Compound; Symmetry; Theory; Result
Sr2Au6GaSi; R-3m, No. 166; r²SCAN; "reflectance (450 nm) 50 %; reflectance (550 nm) 59 %; reflectance (633 nm) 64 %; reflectance (650 nm) 64 %"
ZrW2B4; Immm, No. 71; r²SCAN; "unscreened plasma energy of free electrons 5.76 eV; least unscreened plasma energy over polarisations 5.42 eV; lowest plasmon 23.71 eV; sunlight absorbed by an opaque piece 37 %; daylight through a 10 nm film 19 %; width of hyperbolic range 0.00 eV"
Y3PO3; C2/m, No. 12; r²SCAN; "nearest neighbours (Y–O) 2.16 Å; nearest neighbours (Y–P) 2.98 Å"
Y3RuPt2InSn2; Amm2, No. 38; r²SCAN; "reflectance (450 nm) 49 %; reflectance (550 nm) 49 %; reflectance (633 nm) 45 %; reflectance (650 nm) 44 %"
LaIn2Ge; P4/mmm; r²SCAN; "elastic constant (C11) 102 GPa; elastic constant (C12) 47.5 GPa; elastic constant (C13) 38.6 GPa; elastic constant (C33) 91.5 GPa; elastic constant (C44) 35.1 GPa; elastic constant (C66) 35.7 GPa"
LiEu2RhN2; Pmmm, No. 47; r²SCAN; magnetic moment 2.25 μB/atom
V7S8; P3121, No. 152; r²SCAN; nearest neighbours (V–S) 2.40 Å
NaEuAsS4; Ama2; r2SCAN shifted to the HSE06 gap; "refractive index at 589 nm (along a) 1.62; refractive index at 589 nm (along b) 1.59; refractive index at 589 nm (along c) 1.78"